1. LaYRu2Zn [Imm2]: r2SCAN meta-GGA unscreened Drude ħω_p 3.67 eV, lowest bare plasma energy over all polarisations 3.41 eV, lowest-energy plasmon 12.43 eV, solar absorptivity of the opaque material 42 %, T<sub>vis</sub> of a 10 nm film 23 %, hyperbolic bandwidth 0.00 eV
2. Zr-Nb-Zn compound Zr<sub>6</sub>NbZn<sub>5</sub> [Immm, orthorhombic]: r2SCAN meta-GGA Re(ε) at 633 nm 5.6, imaginary part of the dielectric function at 633 nm 24
3. Mg-Pt-Au compound Mg<sub>2</sub>PtAu [P4/mmm, tetragonal]: r2SCAN meta-GGA compression modulus 112 GPa
4. sodium bismuth scandium sulfide (Na<sub>3</sub>Bi<sub>2</sub>ScS<sub>6</sub>) [C2/m, monoclinic]: r2SCAN meta-GGA valence-band separation E<sub>v1</sub> − E<sub>v2</sub> 0.73 eV
5. Pd-Pt-Au compound PdPtAu<sub>2</sub> [R3m, rhombohedral]: r2SCAN meta-GGA mean atoms-in-molecules (AIM) basin volume for Pd 15.4 Å^3, mean atoms-in-molecules (AIM) basin volume for Pt 16.7 Å^3, mean atoms-in-molecules (AIM) basin volume for Au 16.5 Å^3
6. Sc-Ag-Ga compound Sc<sub>2</sub>AgGa<sub>9</sub> [P4/mmm, tetragonal]: r2SCAN meta-GGA L* (CIELAB colour) 90, CIELAB a* 0.00, b* 1, CIE 1976 a,b chroma 1
7. Ba-Au-In-Ga compound BaAuInGa<sub>2</sub> [Imm2, orthorhombic]: r2SCAN meta-GGA shortest Au–Ga distance 2.61 angstrom, shortest Au–In distance 2.78 angstrom, shortest Ba–Ga distance 3.49 angstrom
8. tin ditelluride (SnTe<sub>2</sub>) [R-3m, rhombohedral]: r²SCAN+rVV10 mean atomic volume 31.6 A^3/atom
9. Cu3Cr4O12 [Im-3]: r²SCAN+U principal component of the electric field gradient at the copper site -13.8 ×10²¹ V/m², electric field gradient asymmetry η at the copper nucleus 0.09, magnitude of the Cu quadrupole coupling constant 73.3 MHz, Cu NQR frequency ν<sub>NQR</sub> (highest line) 36.7 MHz, principal component of the electric field gradient at the chromium site 4.12 ×10²¹ V/m², electric field gradient asymmetry η at the chromium nucleus 0.82
10. ZnGa4 [Fmmm]: r2SCAN meta-GGA plasma energy 11.63 eV, root mean square (RMS) electron velocity on the Fermi surface 15.7 ×10⁵ m/s, ρ<sub>0</sub> × λ 5.98 ×10⁻¹⁶ Ω m², smallest principal plasma frequency 11.02 eV, Drude plasma energy (maximum over directions) 12.57 eV, ρ × λ (best axis) 5.10 ×10⁻¹⁶ Ω m²
11. NaCeO(PO<sub>4</sub>) [C2/c, monoclinic]: HSE06 hybrid DFT calculated band-gap energy 4.01 eV
12. Sc<sub>8</sub>CP<sub>3</sub>Se<sub>3</sub> [R-3m, rhombohedral]: r2SCAN meta-GGA L* (CIELAB colour) 58, CIELAB a* 0.00, b* -11, CIE 1976 a,b chroma 11
13. YRu2Ga2 [I4/mmm]: r2SCAN meta-GGA mean atomic volume 17.7 A^3/atom
14. NaTl<sub>2</sub>AsO<sub>4</sub> [P2<sub>1</sub>/m, monoclinic]: r2SCAN meta-GGA energy above the ground-state hull 19 meV per atom, atomisation energy per atom 3.83 eV/atom, calculated density 6.82 g/cm3, formation energy per atom including spin-orbit coupling -1.352 eV/atom
15. rubidium copper plutonium sulfide (RbCuPuS<sub>3</sub>) [Cmcm, orthorhombic]: r²SCAN+rVV10 mean atomic volume 24.3 A^3/atom
16. Y-Pd-Zn-Sn compound Y<sub>2</sub>Pd<sub>4</sub>ZnSn<sub>3</sub> [P-4m2, tetragonal]: r2SCAN meta-GGA electronic density of states at the Fermi level N(E<sub>F</sub>) 0.51 per eV per atom
17. Ca2PdZn [P21/m]: r2SCAN meta-GGA Ca 3d partial density of states at the Fermi level per eV per Ca atom 0.52, Pd 4d partial density of states at the Fermi level per eV per Pd atom 0.12, Zn 3d partial density of states at the Fermi level per eV per Zn atom 0.006
18. bismuth aluminum oxide (BiAlO<sub>3</sub>) [Pnma, orthorhombic]: r2SCAN meta-GGA principal component of the electric field gradient at the bismuth site -11.2 ×10²¹ V/m², electric field gradient asymmetry η at the bismuth nucleus 0.01, magnitude of the Bi quadrupole coupling constant 115 MHz, Bi NQR frequency ν<sub>NQR</sub> (highest line) 19.1 MHz, principal component of the electric field gradient at the aluminum site 0.073 ×10²¹ V/m², electric field gradient asymmetry η at the aluminum nucleus 0.86
19. Ba-Ir-Al compound BaIrAl<sub>3</sub> [Pm-3m, cubic]: r2SCAN meta-GGA principal component of the electric field gradient at the barium site 0.00 ×10²¹ V/m², principal component of the electric field gradient at the iridium site 0.00 ×10²¹ V/m², principal component of the electric field gradient at the aluminum site -7.01 ×10²¹ V/m², electric field gradient asymmetry η at the aluminum nucleus 0.00, magnitude of the Al quadrupole coupling constant 24.9 MHz, Al NQR frequency ν<sub>NQR</sub> (highest line) 7.46 MHz
20. magnesium tetrahydroaluminate (MgAl<sub>2</sub>H<sub>8</sub>) [P-3m1, trigonal]: r²SCAN+rVV10 calculated density 1.07 g/cm3; vs lab value: density 1.1 g/cm³
21. nickel silicide (Ni<sub>5</sub>Si<sub>3</sub>) [I4cm, tetragonal]: r2SCAN meta-GGA modulus of rigidity 50.3 GPa, modulus of elasticity in tension 138 GPa, Poisson's ratio (μ) 0.37, calculated density 6.93 g/cm3, K 164 GPa, universal anisotropy index A^U 1.7; vs lab value: Ni5Si3 (phase not stated): Young's modulus 176.58 GPa
22. Sc-Co-Rh compound Sc<sub>2</sub>CoRh [Fm-3m, cubic]: r2SCAN meta-GGA shortest Sc–Co distance 2.76 angstrom, shortest Sc–Rh distance 2.76 angstrom
23. rubidium iridium telluride (RbIrTe<sub>2</sub>) [R-3m, rhombohedral], 193Ir Mössbauer parameters: r²SCAN+rVV10 isomer shift at Ir nuclei with respect to a metallic Ir absorber -0.86 mm/s
24. La-Zn-Al compound La<sub>3</sub>ZnAl<sub>3</sub> [C2/m, monoclinic]: r2SCAN meta-GGA principal component of the electric field gradient at the zinc site 2.93 ×10²¹ V/m², electric field gradient asymmetry η at the zinc nucleus 0.58, magnitude of the Zn quadrupole coupling constant 8.65 MHz, Zn NQR frequency ν<sub>NQR</sub> (highest line) 2.45 MHz